DFT results

Task: estimate the rVV10 result for Hf2VS3Te3 (P3m1).
Answer: lowest optical phonon at the zone centre (negative if imaginary) 18.19 cm⁻¹

Q: What does r²SCAN give for Cs2Cd2BrCl5 (Cm) (constrained to the Cs2Pb2BrCl5 lattice)?
A: The lowest optical phonon at the zone centre (negative if imaginary) is -44.58 cm⁻¹, the mean electronic relative permittivity is 2.896 and the long-wavelength refractive index (mean over directions) is 1.702.

Q: What does PBE0+SOC give for BeCd2ZnTe4 (R3m) (+3% biaxial strain in the (0001) plane)?
A: The lowest optical phonon at the zone centre (negative if imaginary) is 28.56 cm⁻¹.

Q: What does r2SCAN+rVV10 give for MoO3-II (ε = +1.5% along [001], all other strain components zero)?
A: The lowest optical phonon at the zone centre (negative if imaginary) is 95.93 cm⁻¹.

Task: estimate the rVV10 result for HfTe2 (P63mc) (+2% (0001) biaxial strain, out-of-plane dimension fixed).
Answer: lowest optical phonon at the zone centre (negative if imaginary) 14.88 cm⁻¹

Task: estimate the PET-OMat-S (machine-learned potential) result for V4SiSe8 (F-43m).
Answer: lowest optical phonon at the zone centre (negative if imaginary) 79.41 cm⁻¹

Task: estimate the HSE result for Sc3Sb (Pm-3n).
Answer: lowest optical phonon at the zone centre (negative if imaginary) 87.45 cm⁻¹

Task: estimate the r²SCAN result for Na2ZnGeS3Te (Cm).
Answer: lowest optical phonon at the zone centre (negative if imaginary) 63.76 cm⁻¹

Q: What does LDA give for ScIrNiIn (F-43m)?
A: The lowest optical phonon at the zone centre (negative if imaginary) is 128.1 cm⁻¹.

Task: estimate the HISS+SOC result for RbBa2O6At (R-3).
Answer: lowest optical phonon at the zone centre (negative if imaginary) 71.65 cm⁻¹

Q: What does r²SCAN give for Nb3Si5As (C2)?
A: The lowest optical phonon at the zone centre (negative if imaginary) is 146.5 cm⁻¹.

Q: What does GGA-PBEsol give for MgHgO2 (R-3m)?
A: The lowest optical phonon at the zone centre (negative if imaginary) is 128.5 cm⁻¹, the mean electronic relative permittivity is 5.399, the mean lattice thermal conductivity at 300 K is 21.21 W/(m K), the lattice thermal conductivity across the c axis at 300 K is 18.15 W/(m K), the lattice thermal conductivity along the c axis at 300 K is 27.33 W/(m K) and the mean lattice thermal conductivity at 300 K with a single isotope of each element is 21.70 W/(m K).

Task: estimate the PET-MAD-S 1.6 (machine-learned potential) result for Zn2Cd2SeTe3 (Amm2).
Answer: lowest optical phonon at the zone centre (negative if imaginary) 33.46 cm⁻¹

Task: estimate the LDA result for SrMg2H6 (P-31m) (-1.5% isotropic strain within the (11-20) plane).
Answer: lowest optical phonon at the zone centre (negative if imaginary) -78.79 cm⁻¹

Q: What does r²SCAN give for Hf3NiN (Cmcm)?
A: The lowest optical phonon at the zone centre (negative if imaginary) is 82.59 cm⁻¹.

Task: estimate the GGA-PBEsol result for SrRuSi3 (I4mm).
Answer: lowest optical phonon at the zone centre (negative if imaginary) 142.0 cm⁻¹, resistivity from phonons at 300 K (in the basal plane) 25.82 μΩ cm, resistivity from phonons at 300 K (along c) 35.43 μΩ cm, electron-phonon coupling constant λ 0.467 and electrons' mean free path at 300 K 5.838 nm

Task: estimate the GGA-PBEsol result for CaInGe (P63/mmc).
Answer: lowest optical phonon at the zone centre (negative if imaginary) -64.74 cm⁻¹

Q: What does SevenNet-l3i5 (machine-learned potential) give for Zr2Mo3Ir (R-3m)?
A: The lowest optical phonon at the zone centre (negative if imaginary) is 63.63 cm⁻¹.

Task: estimate the EAM (force field) result for PdAu3 (I4/mmm).
Answer: lowest optical phonon at the zone centre (negative if imaginary) 85.86 cm⁻¹

Q: What does GGA-PBEsol give for SrZrPt2 (P4/mmm)?
A: The lowest optical phonon at the zone centre (negative if imaginary) is 73.14 cm⁻¹.

Q: What does GGA-PBEsol give for BAl4As5 (I-4)?
A: The lowest optical phonon at the zone centre (negative if imaginary) is 112.9 cm⁻¹, the mean electronic relative permittivity is 10.45, the long-wavelength refractive index (mean over directions) is 3.232 and the birefringence (extraordinary less ordinary index) is 0.008.

Q: What does r²SCAN give for LaHfNbO6 (P-31c)?
A: The lowest optical phonon at the zone centre (negative if imaginary) is 66.43 cm⁻¹, the mean electronic relative permittivity is 4.311, the long-wavelength refractive index (mean over directions) is 2.076 and the birefringence (extraordinary less ordinary index) is -0.180.

Task: estimate the GGA-PBEsol result for VMnGa (I4mm) (+0.75% uniaxial strain parallel to [001]).
Answer: lowest optical phonon at the zone centre (negative if imaginary) 185.8 cm⁻¹

Task: estimate the GGA-PBEsol result for A15 Fe (+2.4% isotropic strain within the (001) plane).
Answer: lowest optical phonon at the zone centre (negative if imaginary) 136.9 cm⁻¹

Task: estimate the HSE result for W2Si3C5 (P3m1).
Answer: lowest optical phonon at the zone centre (negative if imaginary) 50.82 cm⁻¹

Task: estimate the r²SCAN result for MgS2 (Pa-3).
Answer: lowest optical phonon at the zone centre (negative if imaginary) 127.1 cm⁻¹, mean lattice thermal conductivity at 300 K 11.55 W/(m K) and mean lattice thermal conductivity at 300 K with a single isotope of each element 11.84 W/(m K)

Q: What does HSE give for TiPtAu2 (P4/mmm)?
A: The lowest optical phonon at the zone centre (negative if imaginary) is 83.98 cm⁻¹.

Q: What does LDA give for Mg2ZnIn (Cmmm)?
A: The lowest optical phonon at the zone centre (negative if imaginary) is 51.28 cm⁻¹.

Task: estimate the PET-OMAD-S (machine-learned potential) result for La2In3Sn (Cm).
Answer: lowest optical phonon at the zone centre (negative if imaginary) 52.08 cm⁻¹

Q: What does MACE-MPA-0 (machine-learned potential) give for SrPtO3 (Imma) (+1% isotropic strain within the (100) plane)?
A: The lowest optical phonon at the zone centre (negative if imaginary) is 54.49 cm⁻¹.

Q: What does HSE give for TaZr2SiC4 (P3m1) (pressurized to 4.5 GPa)?
A: The lowest optical phonon at the zone centre (negative if imaginary) is 68.52 cm⁻¹.

Task: estimate the HSE result for MgAg2SnTe4 (I-4) (+2.4% uniaxial strain along [100], other dimensions held).
Answer: lowest optical phonon at the zone centre (negative if imaginary) 32.68 cm⁻¹